{"formula": "HfZrO4", "sg": "Cmmm", "xc": "PW91", "remark": "doubtful: it includes the strain energy of another functional's geometry", "ΔE relative to R-3m [meV atom⁻¹]": -39.08}
{"formula": "titanium monosulphide (TiS)", "sg": "No. 194", "xc": "PET-OMat-S (machine-learned potential)", "ΔE relative to R-3m [meV atom⁻¹]": -112.3}
{"formula": "indium metal (In)", "sg": "No. 12", "xc": "revPBE", "remark": "doubtful: it includes the strain energy of another functional's geometry", "ΔE relative to R-3m [meV atom⁻¹]": -0.41}
{"formula": "Sb", "sg": "Pm-3m", "xc": "MS2", "remark": "doubtful: it includes the strain energy of another functional's geometry", "ΔE relative to R-3m [meV atom⁻¹]": 39.98}
{"formula": "Mg3ZnO4", "sg": "No. 123", "xc": "PET-MAD-S 1.6+D3(BJ) (machine-learned potential)", "ΔE relative to R-3m [meV atom⁻¹]": -2.62}
{"formula": "sodium cobalt oxide (NaCoO2)", "sg": "No. 164", "xc": "DFT-PBEsol", "ΔE relative to R-3m [meV atom⁻¹]": 49.14}
{"formula": "SnGe", "sg": "No. 194", "xc": "GFN1-xTB (tight binding)", "ΔE relative to R-3m [meV atom⁻¹]": -215.9}
{"formula": "TiZrO4", "sg": "Cmmm", "xc": "DFT (LDA)", "remark": "doubtful: it includes the strain energy of another functional's geometry", "ΔE relative to R-3m [meV atom⁻¹]": -56.99}